Task: estimate the HSE06 result for ZrRhAl2 (Cmcm) (remark: doubtful: it includes the strain energy of another functional's geometry).
Answer: ΔEf -0.9 eV/atom

Q: What does evGW0@r²SCAN give for TiNaKF6 (P312)?
A: The calculated smallest valence-to-conduction band gap at the same k-point is 11.13 eV.

Q: What does rSCAN give for Ir3La2Ge (R-3m) (remark: doubtful: it includes the strain energy of another functional's geometry)?
A: The ΔEf is -0.8 eV/atom.

Q: What does GGA-PBEsol give for Pt2Hf2Mg (Immm)?
A: The ΔEf is -0.8 eV/atom.

Q: What does PBEsol+DMFT give for CoMoNb2 (P4/mmm)?
A: The calculated band gap Eg is 0.0 eV.

Task: estimate the MACE-MPA-0 (machine-learned potential) result for ZnInMgSr (R3m).
Answer: lowest ω_opt(Γ) (< 0 if imaginary) 81.38 1/cm

Task: estimate the GGA-PBEsol result for AlGa2MgCa (I-4m2).
Answer: elastic modulus C33 132.5 GPa, elastic modulus C44 46.14 GPa, free-carrier plasma energy averaged over all directions 4.655 eV, basal-plane Drude plasma energy ħω_p 5.130 eV, c-axis Drude plasma frequency 3.514 eV and ρ × λ (directional average) 19.74 10⁻¹⁶ Ω m²

Q: What does HSE06 give for Au4Sr4As3P (Imm2) (remark: doubtful: it includes the strain energy of another functional's geometry)?
A: The ΔH_mix relative to SrAuP (Cmc21) and SrAuAs (Cmc21) is 1.117 meV atom⁻¹.